First-principles data

I1 Lu1 Se1 (space group #59)
functional: r2SCAN+D4
E_form: -1.87 eV atom⁻¹

Ca2 I1 Na1 O6 (space group #148)
functional: DFT (r2SCAN)
E_form: -1.95 eV atom⁻¹

CaPd2I6 (space group C2/m)
functional: r2SCAN+rVV10
E_form: -0.66 eV atom⁻¹

C1 Lu1 N1 Zr1 (space group #160)
functional: DFT (r2SCAN)
E_form: -1.44 eV atom⁻¹

Nb1 Tc1 (space group #227)
functional: DFT (r2SCAN)
E_form: -0.16 eV atom⁻¹

Ba(SeH)I (space group P212121)
functional: r2SCAN+rVV10
E_form: -1.42 eV atom⁻¹

H1 Mo1 O5 Tl1 Zn1 (space group #33)
functional: r2SCAN+rVV10
E_form: -1.65 eV atom⁻¹

barium nitride hydride (Ba2NH) (space group #164)
functional: r2SCANh
E_form: -0.67 eV atom⁻¹

hafnium dinitride (HfN2) (space group #140)
functional: DFT (r2SCAN)
E_form: -0.97 eV atom⁻¹

Ni1 P4 Si3 (space group #121)
functional: DFT (r2SCAN)
E_form: -0.30 eV atom⁻¹

sodium dititanate (Na2Ti2O5) (space group #12)
functional: DFT (r2SCAN)
E_form: -2.86 eV atom⁻¹
measured: Na2Ti2O5 (orthorhombic): formation enthalpy -2513.7 kJ/mol (298 K)

double perovskite Ba2LuSbO6
functional: hybrid DFT (HSE06)
E_form: -2.75 eV atom⁻¹

SrPdCd2 (space group Cmcm)
functional: DFT (r2SCAN)
E_form: -0.52 eV atom⁻¹

Cu1 Mg1 Sb1 (space group #62), non-spin-polarized
functional: r2SCAN+rVV10
E_form: -0.24 eV atom⁻¹

Ba4 Br1 I1 N2 (space group #166)
functional: r2SCAN+rVV10
E_form: -1.40 eV atom⁻¹

NaGa3 (space group I-4m2)
functional: DFT (r2SCAN)
E_form: -0.08 eV atom⁻¹

Br1 I4 Nb1 (space group #59)
functional: r2SCAN+rVV10
E_form: -0.55 eV atom⁻¹

F2 O3 Pt2 (space group #12)
functional: DFT (r2SCAN)
E_form: -0.88 eV atom⁻¹

δ-YH2 (space group Fm-3m)
functional: DFT (r2SCAN)
E_form: -0.80 eV atom⁻¹
measured: formation enthalpy -225 kJ/mol, or -0.777 eV/atom

O3 Po1 Sr1 (space group #62)
functional: DFT (r2SCAN)
E_form: -1.95 eV atom⁻¹

Au1 I2 Li1 (space group #121)
functional: r2SCAN+rVV10
E_form: -0.66 eV atom⁻¹

Cs1 Li1 S2 Zn1 (space group #119)
functional: r2SCAN+rVV10
E_form: -1.36 eV atom⁻¹

Cs3Ag2Ge2Cl9 (space group Cm)
functional: DFT (r2SCAN)
E_form: -1.39 eV atom⁻¹

Bi2 K1 Nb3 Sn2 (space group #69)
functional: DFT (r2SCAN)
E_form: -0.25 eV atom⁻¹

Ba1 Ge1 P2 S6 (space group #4)
functional: r2SCAN+rVV10
E_form: -0.83 eV atom⁻¹

Au2 Ba1 H2 (space group #187)
functional: DFT (r2SCAN)
E_form: -0.46 eV atom⁻¹

potassium telluride (K2Te) (space group #225)
functional: DFT (r2SCAN)
E_form: -1.23 eV atom⁻¹

La1 P1 S2 Se2 (space group #58)
functional: r2SCAN+rVV10
E_form: -1.19 eV atom⁻¹

Be3 Hg1 Te4 (space group #121)
functional: DFT (r2SCAN)
E_form: -0.36 eV atom⁻¹

Sc3Ti2N5 (space group I4/mmm)
functional: DFT (r2SCAN)
E_form: -2.07 eV atom⁻¹

hafnium silicon selenide (HfSiSe) (space group #129)
functional: DFT (PBEsol)
E_form: -1.08 eV atom⁻¹

P2 S1 (space group #63)
functional: HSE06+D3
E_form: 0.00 eV atom⁻¹
measured: P4S2 (phase not stated): formation enthalpy -104 kJ/mol (298 K)